Simulation summary

| Formula | Symmetry | Functional | Result |
|---|---|---|---|
| Sn2AlMgSr | No. 119 | r²SCAN | interband contribution to ε2 at 0.5 eV 22; interband contribution to ε2 at 0.75 eV 14; interband contribution to ε2 at 1 eV 15; interband contribution to ε2 at 1.25 eV 15; interband contribution to ε2 at 1.5 eV 19; interband contribution to ε2 at 2 eV 20 |
| AlY4Ge4 | No. 12 | r²SCAN | interband contribution to ε2 at 0.5 eV 50; interband contribution to ε2 at 0.75 eV 33; interband contribution to ε2 at 1 eV 22; interband contribution to ε2 at 1.25 eV 15; interband contribution to ε2 at 1.5 eV 15; interband contribution to ε2 at 2 eV 18 |
| ordered Mg0.75Zn0.25Ag | No. 139 | r²SCAN | interband contribution to ε2 at 3 eV 6.4; interband contribution to ε2 at 5 eV 2.3 |
| GaAgY | No. 187 | r²SCAN | interband contribution to ε2 at 0.5 eV 36; interband contribution to ε2 at 0.75 eV 40; interband contribution to ε2 at 1 eV 38; interband contribution to ε2 at 1.25 eV 27; interband contribution to ε2 at 1.5 eV 23; interband contribution to ε2 at 2 eV 18 |
| GaPdMgY | No. 216 | r²SCAN | interband contribution to ε2 at 3 eV 13; interband contribution to ε2 at 5 eV 7.8 |
| AgPd2Sr2 | No. 71 | r²SCAN | interband contribution to ε2 at 0.5 eV 19; interband contribution to ε2 at 0.75 eV 25; interband contribution to ε2 at 1 eV 26; interband contribution to ε2 at 1.25 eV 14; interband contribution to ε2 at 1.5 eV 13; interband contribution to ε2 at 2 eV 9.5 |
| HfNb3Al2C2 | P3m1 | r²SCAN | interband contribution to ε2 at 3 eV 17; interband contribution to ε2 at 5 eV 11 |
| GeBSe4 | No. 88 | r²SCAN+rVV10 | interband contribution to ε2 at 3 eV 1.9; interband contribution to ε2 at 5 eV 6.3 |
| Ta3YC4 | No. 65 | r²SCAN | interband contribution to ε2 at 3 eV 12; interband contribution to ε2 at 5 eV 11 |
| InZn7Y2 | No. 115 | r²SCAN | interband contribution to ε2 at 3 eV 14; interband contribution to ε2 at 5 eV 6.5 |
| SnGa2Au2Ba | No. 164 | r²SCAN | interband contribution to ε2 at 3 eV 12; interband contribution to ε2 at 5 eV 4.1 |
| Y6Te3SeS2 | No. 12 | r²SCAN+rVV10 | interband contribution to ε2 at 0.5 eV 40; interband contribution to ε2 at 0.75 eV 32; interband contribution to ε2 at 1 eV 23; interband contribution to ε2 at 1.25 eV 11; interband contribution to ε2 at 1.5 eV 9.4; interband contribution to ε2 at 2 eV 13 |
| Sc2Ga3 | Fdd2 | r²SCAN | interband contribution to ε2 at 3 eV 15; interband contribution to ε2 at 5 eV 12 |
| pyrochlore Rh2Lu2O7 | - | r²SCAN | interband contribution to ε2 at 3 eV 2.1; interband contribution to ε2 at 5 eV 5.8 |
| Mg5Sc | No. 12 | r²SCAN | interband contribution to ε2 at 3 eV 7.8; interband contribution to ε2 at 5 eV 1.9 |
| IrRuFeNb | No. 47 | r²SCAN | interband contribution to ε2 at 3 eV 30; interband contribution to ε2 at 5 eV 9.8 |